{"compound": "La3AlO6", "space_group": "Cmc21", "method": "r²SCAN, quasi-harmonic to first order", "mean linear thermal expansion coefficient at 300 K from r2SCAN [ppm/°C]": 9.2, "average linear thermal expansion coefficient from 300 to 1000 K calculated with r2SCAN [ppm/°C]": 10.2, "r2SCAN Grüneisen parameter γ at 300 K": 1.56, "isochoric temperature derivative of pressure at 300 K from r2SCAN [MPa/K]": 3.33}
{"compound": "Ga4SbAs3", "space_group": "P-43m", "method": "r²SCAN, quasi-harmonic to first order", "mean linear thermal expansion coefficient at 300 K from r2SCAN [ppm/°C]": 6.9, "average linear thermal expansion coefficient from 300 to 1000 K calculated with r2SCAN [ppm/°C]": 7.4, "r2SCAN Grüneisen parameter γ at 300 K": 0.84, "isochoric temperature derivative of pressure at 300 K from r2SCAN [MPa/K]": 1.35}
{"compound": "K2Al2O(OH)6", "space_group": "Aea2", "method": "r²SCAN, quasi-harmonic to first order", "mean linear thermal expansion coefficient at 300 K from r2SCAN [ppm/°C]": 27.0, "r2SCAN Grüneisen parameter γ at 300 K": 1.18, "isochoric temperature derivative of pressure at 300 K from r2SCAN [MPa/K]": 2.52}
{"compound": "AgCuZnGeTe4", "space_group": "I-4, #82", "method": "r²SCAN+rVV10, quasi-harmonic to first order", "mean linear thermal expansion coefficient at 300 K from r2SCAN [ppm/°C]": 8.8, "average linear thermal expansion coefficient from 300 to 1000 K calculated with r2SCAN [ppm/°C]": 9.2, "r2SCAN Grüneisen parameter γ at 300 K": 0.98, "isochoric temperature derivative of pressure at 300 K from r2SCAN [MPa/K]": 1.38, "r2SCAN lattice thermal expansion coefficient (1/a)(da/dT) at 300 K [ppm/°C]": 11.1, "linear thermal expansion coefficient along the b axis at 300 K (r2SCAN) [ppm/°C]": 11.1}